Pca2₁ Hf$_{0.5}$Zr$_{0.5}$O$_{2}$ with 12.5% Ce on the cation sites, (111) film at +2% biaxial strain, one quasi-random Hf14Zr14Ce4O64 cell / r2SCAN+rVV10 / mean Bader charge on Ce atoms: 2.41 e / mean Bader charge on Hf atoms: 2.74 e / mean Bader charge on Zr atoms: 2.69 e / mean Bader charge on O atoms: -1.34 e
P21/c monoclinic phase of Hf$_{0.5}$Zr$_{0.5}$O$_{2}$ with Ce dopants occupying 3.12% of cation sites, stress-free, one quasi-random Zr16Hf15CeO64 cell / r2SCAN+rVV10 / mean Bader charge on Ce atoms: 2.41 e / mean Bader charge on Hf atoms: 2.72 e / mean Bader charge on Zr atoms: 2.68 e / mean Bader charge on O atoms: -1.35 e
P21/c monoclinic phase of ZrO$_{2}$ with Ce dopants occupying 6.25% of cation sites, clamped to the polar phase's (111) plane at +3% biaxial strain, in its own lowest orientation, one quasi-random Zr30Ce2O64 cell / r2SCAN+rVV10 / mean Bader charge on Ce atoms: 2.41 e / mean Bader charge on Zr atoms: 2.68 e / mean Bader charge on O atoms: -1.33 e
Pca2₁ HfO$_{2}$ with 6.25% Ce on the cation sites, clamped to the polar phase's (001) plane at -2% biaxial strain, in its own lowest orientation, one quasi-random Hf30Ce2O64 cell / r2SCAN+rVV10 / mean Bader charge on Ce atoms: 2.41 e / mean Bader charge on Hf atoms: 2.73 e / mean Bader charge on O atoms: -1.35 e
Pca2₁ Hf$_{0.5}$Zr$_{0.5}$O$_{2}$ with 6.25% Ce on the cation sites, clamped to the polar phase's (001) plane at +1% biaxial strain, in its own lowest orientation, one quasi-random Hf15Zr15Ce2O64 cell / r2SCAN+rVV10 / mean Bader charge on Ce atoms: 2.41 e / mean Bader charge on Hf atoms: 2.73 e / mean Bader charge on Zr atoms: 2.69 e / mean Bader charge on O atoms: -1.35 e
Ce-doped t-ZrO$_{2}$ (P42/nmc) at 12.5% of cation sites, with dopants filling successive neighbouring cation planes perpendicular to the polar-phase c axis, stress-free, Zr28Ce4O64 cell / r2SCAN+rVV10 / mean Bader charge on Ce atoms: 2.42 e / mean Bader charge on Zr atoms: 2.69 e / mean Bader charge on O atoms: -1.33 e
HfO$_{2}$ + 9.38 at.% Ce (cation basis), orthorhombic Pbca, antipolar, stress-free, one quasi-random Hf29Ce3O64 cell / r2SCAN+rVV10 / mean Bader charge on Ce atoms: 2.41 e / mean Bader charge on Hf atoms: 2.73 e / mean Bader charge on O atoms: -1.35 e
Pca2₁ HfO$_{2}$ with 3.12% Ce on the cation sites, stress-free, one quasi-random Hf31CeO64 cell / r2SCAN+rVV10 / mean Bader charge on Ce atoms: 2.41 e / mean Bader charge on Hf atoms: 2.73 e / mean Bader charge on O atoms: -1.36 e